GGA-PBEsol predicts that tetragonal La₈As₄Sb₃P [No. 139] (+4.5% uniaxial strain along [001]) has a strain energy of 24.02 meV per atom and a uniaxial stress σ (positive in tension) of 5.290 GPa.
PET-MAD-S 1.6 (machine-learned potential) gives tetragonal TlAlPo₂ [No. 140] (+1.5% biaxial strain in the (001) plane) a strain energy of 1.778 meV per atom and an average in-plane normal stress (+ tensile, − compressive) of 0.554 GPa.
SevenNet-0 (machine-learned potential) predicts that orthorhombic Li₂MgBr₄ (lithium magnesium bromide) [No. 65] (+1.6% uniaxial strain along [010]) has a strain energy of 0.348 meV per atom and a uniaxial stress σ (positive in tension) of 0.283 GPa.
GGA-PBEsol gives BaCu2S2 [I4/mmm] (+1.8% shear strain between [001] and [100]) a strain energy of 0.577 meV per atom and a σ_shear of 0.564 GPa.
r²SCAN gives tetragonal strontium aluminum niobate [No. 123] (+1% uniaxial strain along [001]) a strain energy of 0.754 meV per atom and a uniaxial stress σ (positive in tension) of 2.341 GPa.
optPBE-vdW gives trigonal Ga₄Al₄Sb₅As₃ [No. 156] (-2.25% biaxial strain in the (11-20) plane, other dimensions held) a strain energy of 11.69 meV per atom and an average in-plane normal stress (+ tensile, − compressive) of -3.087 GPa.
EAM (force field) gives A15 Zr₃Au (-1% biaxial strain in the (110) plane) a strain energy of 1.111 meV per atom and an average in-plane normal stress (+ tensile, − compressive) of -0.774 GPa.
PET-OMAD-S (machine-learned potential) gives monoclinic AuSi₄Sb₂ [No. 12] (+2% biaxial strain in the (001) plane, other dimensions held) a strain energy of 9.346 meV per atom and an average in-plane normal stress (+ tensile, − compressive) of 3.364 GPa.
GGA-PBEsol gives Ba2Ag4CuGe3 [P-4m2] (+0.5% biaxial strain in the (001) plane) a strain energy of 0.300 meV per atom and an average in-plane normal stress (+ tensile, − compressive) of 0.446 GPa.
PET-OMAD-S (machine-learned potential) predicts that hexagonal CsZnP (cesium zinc phosphide) [No. 187] (-2.4% uniaxial strain along [1-100]) has a strain energy of 4.422 meV per atom and a uniaxial stress σ (positive in tension) of -2.174 GPa.
PET-OMat-S (machine-learned potential) predicts that orthorhombic La₄NiPdN₄ (lanthanum nickel palladium nitride) [No. 65] (+2.4% biaxial strain in the (001) plane) has a strain energy of 12.61 meV per atom and an average in-plane normal stress (+ tensile, − compressive) of 4.555 GPa.
SevenNet-0 (machine-learned potential) predicts that IrGe [Pnma] (+3.6% shear strain between [100] and [001]) has a strain energy of 2.766 meV per atom and a σ_shear of 1.578 GPa.
SevenNet-l3i5 (machine-learned potential) predicts that Au6In5 [C2/m] (-3% uniaxial strain along [100]) (remark: doubtful: it relaxed to a cell whose proportions differ from the given one's by over 8%) has a strain energy of 1.112 meV per atom and a uniaxial stress σ (positive in tension) of -0.459 GPa.
MACE-MPA-0 (machine-learned potential) predicts that monoclinic In₂HfBr₂I₄ [No. 12] (-1.5% biaxial strain in the (100) plane) has a strain energy of 1.103 meV per atom and an average in-plane normal stress (+ tensile, − compressive) of -0.288 GPa.
PET-MAD-S 1.6 (machine-learned potential) gives tetragonal V-Nb-W-Ru compound VNbWRu₃ [No. 99] (+1.6% biaxial strain in the (001) plane) a strain energy of 8.088 meV per atom and an average in-plane normal stress (+ tensile, − compressive) of 5.184 GPa.
EAM (force field) gives tetragonal Mg-Pd-Au compound MgPdAu₆ [No. 139] (-0.8% biaxial strain in the (001) plane) a strain energy of 0.555 meV per atom and an average in-plane normal stress (+ tensile, − compressive) of -0.672 GPa.
GGA-PBEsol gives Ge3Si [P21/m] (+2% biaxial strain in the (001) plane, other dimensions held) a strain energy of 9.641 meV per atom and an average in-plane normal stress (+ tensile, − compressive) of 3.408 GPa.
GGA-PBEsol gives monoclinic K₂AuCuSe₂ (potassium gold copper selenide) [No. 12] (+0.75% biaxial strain in the (010) plane) a strain energy of 0.518 meV per atom and an average in-plane normal stress (+ tensile, − compressive) of 0.412 GPa.
GGA-PBEsol gives In4N3P [Cm] (+0.8% biaxial strain in the (001) plane) a strain energy of 0.993 meV per atom and an average in-plane normal stress (+ tensile, − compressive) of 1.317 GPa.
GGA-PBEsol gives hexagonal TiSiC₂ [No. 186] (+3.6% shear strain between [0001] and [11-20]) a strain energy of 2.485 meV per atom and a σ_shear of 1.896 GPa.
MACE-MPA-0 (machine-learned potential) predicts that tetragonal Co-Cu compound Co₄Cu₃ [No. 139] (-3% uniaxial strain along [100]) has a strain energy of 7.119 meV per atom and a uniaxial stress σ (positive in tension) of -7.035 GPa.
PET-OMat-S (machine-learned potential) gives tetragonal YTi₂N₃ (yttrium titanium nitride) [No. 139] (+2% biaxial strain in the (001) plane, other dimensions held) a strain energy of 13.20 meV per atom and an average in-plane normal stress (+ tensile, − compressive) of 8.792 GPa.
MACE-MPA-0 (machine-learned potential) gives tetragonal Cr₄BC [No. 97] (-0.8% biaxial strain in the (001) plane) a strain energy of 2.603 meV per atom and an average in-plane normal stress (+ tensile, − compressive) of -5.866 GPa.
PET-MAD-S 1.6 (machine-learned potential) gives orthorhombic Y-Sn compound YSn₂ [No. 63] (+2.4% biaxial strain in the (001) plane, other dimensions held) a strain energy of 11.37 meV per atom and an average in-plane normal stress (+ tensile, − compressive) of 2.749 GPa.
EAM (force field) predicts that silver (+1.5% biaxial strain in the (111) plane, other dimensions held) has a strain energy of 5.546 meV per atom and an average in-plane normal stress (+ tensile, − compressive) of 3.316 GPa.
r²SCAN predicts that tetragonal BaCu₂P₂ (barium copper phosphide) [No. 129] (+3% biaxial strain in the (001) plane) (remark: doubtful) has a strain energy of 14.02 meV per atom.
rev-vdW-DF2 predicts that rhombohedral As₂S₂Se [No. 166] (+1.5% biaxial strain in the (0001) plane) has a strain energy of 3.650 meV per atom and an average in-plane normal stress (+ tensile, − compressive) of 1.823 GPa.
SG4 gives hexagonal Sr-Ir-Ga compound SrIr₃Ga₂ [No. 191] (+3.38% shear strain between [1-100] and [11-20]) a strain energy of 5.257 meV per atom and a σ_shear of 2.815 GPa.
r²SCAN predicts that Cd4S2SeTe [P3m1] (-3% uniaxial strain along [0001]) has a strain energy of 4.819 meV per atom and a uniaxial stress σ (positive in tension) of -1.630 GPa.
r2SCAN+D3(BJ) predicts that monoclinic SnTeS₄ [No. 10] (+4.5% shear strain between [100] and [010]) has a strain energy of 1.375 meV per atom and a σ_shear of 0.409 GPa.
PET-OMat-S+D3(BJ) (machine-learned potential) predicts that trigonal InGa₇Te₂Se₆ [No. 156] (+2.4% biaxial strain in the (0001) plane) has a strain energy of 8.334 meV per atom and an average in-plane normal stress (+ tensile, − compressive) of 2.040 GPa.
PET-MAD-S 1.6 (machine-learned potential) predicts that Sc2TaC2 [C2/c] (-3% biaxial strain in the (001) plane) has a strain energy of 23.97 meV per atom and an average in-plane normal stress (+ tensile, − compressive) of -9.032 GPa.